When a C atom (bonded to 4 Si at 1.87 to 1.88 Å; 0.8 Å into the 4H-SiC from the interface) in a stack of SiO2 on 4H-SiC(11-20) is calculated with HSE06 hybrid DFT (remark: one small model of the interface), the ground-state C partial charge from intrinsic atomic orbitals is -1.15 e.